First-principles data

With PBEsol+SOC, we obtain for Pt2CoMo [Cmcm, #63] a net moment of 0.2 μB per atom.
Calculations on GaRbF3 [P-1, #2] with DFT (PBEsol) yield a volume of 19 Å³ per atom.
Calculations on Cu2HfLa [P4/mmm, #123] (on the lattice of LaHfRh2) with HISS yield a density of states within about 0.2 eV of the Fermi level of 0.729 states/eV per atom and a mean Fermi velocity of 5.030 10⁵ m/s.
Calculations on Al4CoPtRh2 [R-3m, #166] with r2SCAN meta-GGA yield a net moment of 0.2 μB per atom.